DFT results

Calculations on orthorhombic Al₂Pt₃Co₃ [Fmmm] (FM spin arrangement) with DFT (PBEsol) yield a net magnetic moment of 0.59 μB per atom.
Calculations on Fe2Ge3Si [Fmm2] (+4.5% shear strain between [001] and [010]) with DFT (PBEsol) yield a net magnetic moment of 0.00 μB per atom.
With DFT (PBEsol), we obtain for Fe [Im-3m] (spins ferromagnetic) a net magnetic moment of 2.09 μB per atom. As measured, Fe (Im-3m) has a saturation moment per atom of 2.22 μB (ground state).
Calculations on ScMn5Fe2O12 [C2/m] with PBE+U yield a net magnetic moment of 1.50 μB per atom.
With MS2, we obtain for a two-dimensional crystal of CrSBr (+1.2% in-plane uniaxial strain perpendicular to the shortest lattice vector) a net magnetic moment of 1.00 μB per atom.
With LDA (VWN), we obtain for MnSTe [P-6m2] a net magnetic moment of 0.38 μB per atom.
With AM05, we obtain for tetragonal Ni₅PtMn₂ [P4/mmm] a net magnetic moment of 1.15 μB per atom.
Calculations on VReSe4 [P-6m2] with DFT-LDA yield a net magnetic moment of 0.04 μB per atom.
Calculations on tetragonal Cu₂AlCo [P4mm] with SCAN yield a net magnetic moment of 0.25 μB per atom.
With DFT (PBEsol), we obtain for a sheet of MnFeSSe (remark: doubtful) a net magnetic moment of 0.30 μB per atom.
Calculations on orthorhombic Ni₂PdCo [Pmm2] (under biaxial strain of +2.4% in the (010) plane) with TPSS yield a net magnetic moment of 0.89 μB per atom.
With DFT (PBE), we obtain for orthorhombic WVSe₅ [Pmn2₁] (external pressure of 2.5 GPa) a net magnetic moment of 0.14 μB per atom.
With DFT-LDA, we obtain for CoPt2Ni [Pmmm] (-1.5% biaxial strain in the (001) plane) a net magnetic moment of 0.73 μB per atom.
Calculations on orthorhombic CoFeB₂ [Pmc2₁] (+0.8% strain applied along the [001] axis) with DFT (PBE) yield a net magnetic moment of 0.28 μB per atom.
With PBE+U, we obtain for tetragonal NbVSr₂O₆ [P4/mmm] a net magnetic moment of 0.20 μB per atom.
Calculations on MnSi [P213] (on the lattice of MnGe) with DFT (r2SCAN) yield a net magnetic moment of 1.06 μB per atom. In experiments on unstrained MnSi (P213), the saturation moment per atom is 0.2 μB (below Curie temperature).